{"formula": "hexagonal ordered W₀.₅Mo₀.₅Se₂", "sg": "P6̄m2, No. 187", "case": "gadolinium substitutional on tungsten, in the growth regime where the defect forms most readily", "xc": "r2SCAN+rVV10 with HSE06 band edges", "remark": "further charges may be stable", "formation energy in the 0 charge state with the Fermi level at the valence band maximum [eV]": 4.03}